At the rSCAN level, neutral antisite sulfur on the molybdenum sublattice in orthorhombic MoS4Zr (Pmma, orthorhombic) (24 atoms per supercell, pure elements as reference) (remark: doubtful: it includes the strain energy of another functional's geometry) shows a formation energy of 4.2 eV.
At the DFT-r2SCAN level, the neutral oxygen self-interstitial in orthorhombic O2Zr (Pca2_1, orthorhombic) (in the zirconium-rich limit, using a cell of 24 atoms) shows a formation energy of 7.3 eV.